Calculated properties

At the harmonic transition-state theory on optB88-vdW//rev-vdW-DF2 level, splitting of CH3OH* into CH3* and OH* on the (111) face of iridium with preadsorbed fluorine at 13.6 × 10¹⁴ cm⁻² (1.03 nm² cell) (remark: the same calculation in rev-vdW-DF2 missed its lab check on clean surfaces' barriers; only an estimate, as no saddle converged) shows a 200 °C forward rate constant, log10(k/s⁻¹) of -1.1, a 300 °C forward rate constant, log10(k/s⁻¹) of 1.3, a 400 °C forward rate constant, log10(k/s⁻¹) of 2.9 and a common logarithm of the rate constant of the back reaction in s⁻¹ per site, at 300 °C and unit coverages of 6.6.

According to harmonic transition-state theory on rev-vdW-DF2, the reaction CHCHC(C)O* → CCHC(C)O* + H* on Ru(10-15) (remark: this method missed its lab check on barriers) has a 200 °C forward rate constant, log10(k/s⁻¹) of 10.9, a 300 °C forward rate constant, log10(k/s⁻¹) of 11.4, a 400 °C forward rate constant, log10(k/s⁻¹) of 11.7 and a common logarithm of the rate constant of the back reaction in s⁻¹ per site, at 300 °C and unit coverages of 7.1.

According to harmonic transition-state theory on RPBE//rev-vdW-DF2, the surface step MoO2Cl2* + H* → MoO2Cl* + HCl* on an Mo(110) slab carrying 10.7 preadsorbed H atoms per nm² (1.12 nm² cell) (remark: the layer rearranges into a higher form than its reference, and a lower one may exist; it may split as it lands; only an estimate, as no saddle converged; may be too fast, as any rise to the separated fragments isn't counted) has a log10(kf/s⁻¹) at 200 °C, per site at unit coverages of -2.6, a log10(kf/s⁻¹) at 300 °C, per site at unit coverages of 0.7 and a log10(kf/s⁻¹) at 400 °C, per site at unit coverages of 3.0.

According to harmonic transition-state theory on RPBE//rev-vdW-DF2, the surface reaction CH3CC_ads → CH2CC_ads + H_ads on single-crystal Cu(111) has a 200 °C forward rate constant, log10(k/s⁻¹) of -4.3, a 300 °C forward rate constant, log10(k/s⁻¹) of -1.4, a 400 °C forward rate constant, log10(k/s⁻¹) of 0.6 and a common logarithm of the rate constant of the back reaction in s⁻¹ per site, at 300 °C and unit coverages of 7.4.